crystal & functional & formation energy referenced to the atom in crystalline Si [eV] & final-state energy relative to the initial state of the hop [eV] \\
\hline
P hopping along Si⁰-Si³⁺-O at a Si(110)/SiO2 interface, model C (entry 40: Si-Si 2.34 Å, Si-O-Si 140°) & HSE06 (CP2K, on a learned potential's structure) & 2.45 & 0.901 \\